Formula	Space group	System	Theory	Result
SrAgCrSe3	P21/m	-	PBEsol+DMFT	maximum PM-phase persistent d-shell moment 3.278 μB; maximum short-time (τ = 0) d-shell moment 3.471 μB
Ti3Sb	I4/mmm	-	PBEsol+DMFT	maximum PM-phase persistent d-shell moment 0.558 μB; maximum short-time (τ = 0) d-shell moment 1.737 μB
TiWSi	Pnma	(001) surface, t_film = 8.0 Å	PBEsol+DMFT	maximum PM-phase persistent d-shell moment 0.134 μB; maximum short-time (τ = 0) d-shell moment 1.613 μB; quasiparticle mass enhancement 1/Z 1.091
NaZr2TiF11	C2/m	substitutional chlorine impurity at the fluorine site (site 1 of 5), 1-in-22 replacement	PBEsol+DMFT	maximum PM-phase persistent d-shell moment 1.964 μB; maximum short-time (τ = 0) d-shell moment 2.036 μB
Rb2PdPtO4	Amm2	(010) surface, t_film = 7.3 Å	PBEsol+DMFT	maximum PM-phase persistent d-shell moment 0.063 μB; maximum short-time (τ = 0) d-shell moment 0.917 μB; quasiparticle mass enhancement 1/Z 1.008
Co2AuS4	I41/amd	-	PBEsol+DMFT	maximum PM-phase persistent d-shell moment 0.058 μB; maximum short-time (τ = 0) d-shell moment 1.318 μB
MnIrPtGa	I-4m2	-	PBEsol+DMFT	maximum PM-phase persistent d-shell moment 3.739 μB; maximum short-time (τ = 0) d-shell moment 3.875 μB
CaNi4O8	R-3m	substitutional boron impurity at the oxygen site (site 1 of 2), 1-in-16 replacement	PBEsol+DMFT	maximum PM-phase persistent d-shell moment 1.864 μB; maximum short-time (τ = 0) d-shell moment 1.908 μB
CrCo5	C2/m	-	PBEsol+DMFT	maximum PM-phase persistent d-shell moment 0.460 μB; maximum short-time (τ = 0) d-shell moment 2.095 μB; quasiparticle mass enhancement 1/Z 1.710
IrCo6Pt	P-6m2	-	PBEsol+DMFT	maximum PM-phase persistent d-shell moment 0.813 μB; maximum short-time (τ = 0) d-shell moment 1.649 μB
PdNi3	R-3m	(11-20) surface, t_film = 5.1 Å	PBEsol+DMFT	maximum PM-phase persistent d-shell moment 0.790 μB; maximum short-time (τ = 0) d-shell moment 1.043 μB; quasiparticle mass enhancement 1/Z 3.612
TaIrCo4	F-43m	Fe substituting for Co, 1 in 16	PBEsol+DMFT	maximum PM-phase persistent d-shell moment 1.632 μB; maximum short-time (τ = 0) d-shell moment 2.242 μB
TiRh3	Pm-3m	-	PBEsol+DMFT	maximum PM-phase persistent d-shell moment 0.069 μB; maximum short-time (τ = 0) d-shell moment 1.554 μB
V2WMo2	R-3m	(10-11) surface, 3.6 Å film	PBEsol+DMFT	maximum PM-phase persistent d-shell moment 0.409 μB; maximum short-time (τ = 0) d-shell moment 1.895 μB; quasiparticle mass enhancement 1/Z 1.228
Cu2MnZrS4	Fmm2	-	PBEsol+DMFT	maximum PM-phase persistent d-shell moment 4.649 μB; maximum short-time (τ = 0) d-shell moment 4.689 μB
MnFeZrSi2	I-4m2	substitutional molybdenum impurity at the zirconium site, 1-in-5 replacement	PBEsol+DMFT	maximum PM-phase persistent d-shell moment 2.678 μB; maximum short-time (τ = 0) d-shell moment 3.029 μB